compound	space group	system	method	remark	result
MnIr2Ge	Fm-3m	on the lattice of ZnIr2Ge	PET-OMat-S (machine-learned potential)	-	C11 143.9 GPa; C12 228.8 GPa; C44 73.96 GPa
Li6LaSc	P4/mmm	-	PET-OMAD-S (machine-learned potential)	doubtful: it relaxed to a cell whose proportions differ from the given one's by over 8%	C11 32.64 GPa; C12 8.11 GPa; C13 15.86 GPa; C33 23.48 GPa; C44 6.98 GPa
Pt2AgCu3Al2	#160	-	EAM (force field)	-	C11 132.5 GPa; C12 78.12 GPa; C13 47.95 GPa; C33 137.5 GPa; C44 4.23 GPa
Ta3MoCo3Al	#187	-	EAM (force field)	doubtful: it relaxed to a cell whose proportions differ from the given one's by over 8%	C11 132.9 GPa; C12 181.5 GPa; C13 70.37 GPa; C33 221.6 GPa; C44 25.64 GPa
PbGeAs2	P-4m2	-	PET-OMat-S (machine-learned potential)	doubtful: the cell is unstable against strain in DFT	C11 40.30 GPa; C12 24.37 GPa; C13 43.72 GPa; C33 77.22 GPa; C44 -19.83 GPa
AuCu6In	#187	-	PET-OMat-S (machine-learned potential)	-	C11 136.5 GPa; C12 139.6 GPa; C13 95.73 GPa; C33 198.2 GPa; C44 24.84 GPa
Ga	R-3m	-	PET-OMAD-S (machine-learned potential)	-	C11 69.50 GPa; C12 53.27 GPa; C13 44.08 GPa; C33 71.85 GPa; C44 -16.37 GPa
PbInAlF6	#149	-	PET-MAD-S 1.6 (machine-learned potential)	doubtful: the cell is unstable against strain in DFT	C11 57.46 GPa; C12 76.74 GPa; C13 19.16 GPa; C33 24.90 GPa; C44 7.19 GPa
Pb3HgSe2Te2	R-3m	-	SevenNet-0 (machine-learned potential)	-	C11 -340.2 GPa; C12 421.5 GPa; C13 33.18 GPa; C33 58.93 GPa; C44 -398.4 GPa
TiV4Nb	#216	-	PET-OMat-S (machine-learned potential)	-	C11 162.4 GPa; C12 143.4 GPa; C44 0.02 GPa
Rb2CdPbTe4	#121	-	GGA-PBEsol	-	C11 30.62 GPa; C12 11.35 GPa; C13 8.43 GPa; C33 39.72 GPa; longitudinal sound speed in the polycrystalline material 2.081 km/s
Ag5FCl4	I4/mmm	-	GFN1-xTB (tight binding)	-	C11 74.84 GPa; C12 51.48 GPa; C13 39.17 GPa; C33 93.93 GPa; C44 -10.93 GPa